Computed values

Calculations on the (103) face of B2 Co1 Ni1 Ta1 (I-4m2) (ISPIN = 1) with r2SCAN yield a specific surface energy of 3.07 J/m2. Calculations on Ag3 As12 K1 Si6 Sn4 (R3m) (temperature: 300, bands: hse06, carriers: holes, doping: 19) with phonons at Γ and the response to a field (r²SCAN+rVV10) yield a static dielectric constant used in AMSET of 17.0 and an effective phonon energy for polar optical scattering of 14 meV. Calculations on Nd4TaN5 (C2/m) with r2SCAN yield a reflectivity difference ΔR between polarisations at λ = 555 nm of 8 points. With HSE06, we obtain for La1 O6 Pt1 Ta1 (P312) a calculated Eg^dir of 4.03 eV. Calculations on Ruddlesden–Popper Ba3Zr2O7 with r2SCAN yield a bulk modulus B0 of 130 GPa. With PBEsol, with the gap widened to HSE06's, we obtain for Te2 W1 (P63/mmc) (carriers: holes) a high-frequency dielectric constant with the band gap corrected to the HSE06 value of 15.8 and a static dielectric constant with the band gap corrected to the HSE06 value of 16.7. Calculations on Au1 I1 (P4/nmm) with optB86b-vdW yield an enthalpy of formation of 0.14 eV per atom. Experiment gives Au1 I1 (P42/ncm) a formation enthalpy of 0.2 kcal/mol (298 K). With G₀W₀@r²SCAN, we obtain for Os1 P8 Ru1 (P-31c) (start: r²SCAN, carriers: holes) a single-shot GW effective mass of holes in the lightest direction of 0.44 m_e, a G₀W₀ quasiparticle hole mass in the direction of largest mass of 1.59 m_e, an assured hole density-of-states effective mass (G0W0) of 3.14 m_e, a G₀W₀ valence-band complexity factor of 7.0 and an assured Fermi surface complexity factor for holes from G0W0 of 7.0. With r²SCAN+rVV10, we obtain for Ca1 Ge5 P6 Se18 (Pc) an enthalpy of formation of -0.30 eV per atom. Calculations on Ta1 W2 (I4/mmm) (spin-orbit: if heavy) with the Boltzmann equation for a metal (r²SCAN, scaled by Ziman's formula, with PBEsol's spin-orbit correction) yield a phonon contribution to the resistivity at 77 K from Ziman's formula with the r2SCAN functional and any spin-orbit coupling (SOC) correction of 0.78 μΩ cm. With r2SCAN, we obtain for β-KBiP2Se6 an enthalpy of formation of -0.49 eV per atom. With HSE06, we obtain for Bi3 Dy1 O13 Pb1 Si3 (P63) (remark: 4f levels left out) a calculated energy band gap of 5.03 eV. Calculations on the (111) face of Au1 Ba2 P1 (Cmcm) with r²SCAN+rVV10 yield a specific surface energy of 0.59 J/m2. Calculations on the (10-10) face of Al1 Co2 Si2 (P3m1) (ISPIN = 1) with r2SCAN yield a specific surface energy of 2.09 J/m2. With r²SCAN+DMFT at 600 K with no U on the anions, paramagnetic, at long wavelengths, we obtain for Co1 Ir1 Rh1 S4 (Imma) (double counting: following, bands: r2scan, kelvin: 600, wavelength: 633) a long-wavelength refractive index from DMFT of 4.24. With anisotropic Eliashberg theory in r²SCAN, we obtain for Ba4 Cd1 Pt5 (C2/m) a Tc (anisotropic Eliashberg, r2SCAN) of 0.0 K. With r2SCAN, we obtain for B2 Be2 Mn1 (C2/m) a cell volume per atom of 8.7 Å^3/atom. With r2SCAN, we obtain for Cu2SiTe3 (Cc) (temperature: 300) a r2SCAN-BTE phonon thermal conductivity at 300 K, maximised over all directions of 6.70 W/m-K, a κL (avg., isotopically pure, 300 K, r2SCAN-BTE) of 6.47 W/m-K, a relative weight of four-phonon processes in the scattering of heat-conducting phonons at 300 K (r2SCAN Boltzmann transport) of 11.8 %, a thermal-conductivity-weighted median phonon mean free path at 300 K from r2SCAN BTE calculations of 126.9 nm, an aa component of the lattice thermal conductivity tensor at 300 K (BTE with r2SCAN force constants) of 6.66 W/m-K and a phonon thermal conductivity along b at 300 K from r²SCAN Boltzmann transport calculations of 6.25 W/m-K. Calculations on Ag1 Na1 Sb2 (P212121) with r2SCAN yield an aa component of the lattice thermal conductivity tensor at 300 K (BTE with r2SCAN force constants) of 0.70 W/m-K, a phonon thermal conductivity along b at 300 K from r²SCAN Boltzmann transport calculations of 0.55 W/m-K, a c-axis lattice thermal conductivity at 300 K from the Boltzmann transport equation with r2SCAN of 0.70 W/m-K, a thermal-conductivity-weighted median phonon mean free path at 300 K from r2SCAN BTE calculations of 19.4 nm, a κL (avg., isotopically pure, 300 K, r2SCAN-BTE) of 0.65 W/m-K and a relative weight of four-phonon processes in the scattering of heat-conducting phonons at 300 K (r2SCAN Boltzmann transport) of 16.3 %. With r²SCAN+rVV10, we obtain for O2 Sn1 Zn1 (Pca21) a density of 5.71 g/cm³, an energy above the convex hull of competing phases of 35 meV atom⁻¹ and a cohesive energy per atom of 4.24 eV per atom. With r2SCAN, we obtain for P2 Re1 Ta1 (P-6m2) a shear modulus of 118 GPa and an E-modulus of 302 GPa. With r2SCAN, we obtain for Zr6C2ON2 (C2/m) (spin-orbit: if heavy) an electrical resistivity of a square nanowire 8 nm wide at 300 K (r2SCAN, with any SOC correction) of 46.2 μΩ cm. Calculations on the (010) face of ordered Sb2Te0.5S2.5 (Pmn21) with r²SCAN+D4 yield a specific surface energy of 0.14 J/m2. Calculations on Sc4Zr3NbN8 (R-3m) with r2SCAN yield an enthalpy of formation of -2.00 eV per atom.